Simulation summary

We ran rev-vdW-DF2 on adsorbed Cl on SiCl-precovered (5.7 nm⁻²) Ni-terminated δ-Ni2Si(100) (cell axes ordered b < a < c) (simulation cell of 1.05 nm² in the surface plane) (remark: the layer rearranges into a higher form than its reference, and a lower one may exist) and found that its shortest bond from adsorbate Cl to surface Ni is 2.27 Å and its shortest bond from adsorbate Cl to surface Si is 2.30 Å.